Calculations on a Ga atom (neighbours O at 1.79, 1.87, 1.87 and 2.00 Å; nearest metal In at 3.01 Å; 2.3 Å from the defect) at an O vacancy (charge +2; the missing O was bonded to 1 In and 3 Ga; nearest metals Ga at 2.2 Å, Ga at 2.3 Å, Ga at 2.3 Å, In at 2.7 Å and Ga at 3.0 Å) in amorphous In-Ga oxide (In:Ga = 1:1) with HSE06 on r²SCAN geometries (remark: such values missed their lab check; a learned potential made the glass) yield a ⁷¹Ga quadrupole coupling constant (C_Q) of 37.2 MHz and an EFG tensor asymmetry of 0.58.